SrLa2Si2 (space group #127) by HSE06 → theoretical band gap 0.00 eV
AgZnAsO4 (space group #82) by HSE06 → theoretical band gap 2.80 eV
Mg2TaN3 (space group #12) by HSE06 → theoretical band gap 2.15 eV
CaZn9Al2 (space group #141) by r²SCAN → theoretical band gap 0.00 eV
CsKCa2Bi2 (space group P4mm) by HSE06 → theoretical band gap 1.50 eV
BaCrUO6 (space group #5) by HSE06 → theoretical band gap 2.41 eV
RbNa2LiH4 (space group Cmcm) by r²SCAN → theoretical band gap 4.21 eV
SrBi15Ti12O48 (space group #1) by HSE06 → theoretical band gap 0.77 eV
Cs7Cd3Br13 (space group I4/mcm) by HSE06 → theoretical band gap 4.24 eV
Ba2LaFeO6 (space group #225) by HSE06 → theoretical band gap 2.66 eV
TaV2O6 (space group #38) by HSE06 → theoretical band gap 1.39 eV
Ti5NbCo6 (space group #71) by r²SCAN → theoretical band gap 0.00 eV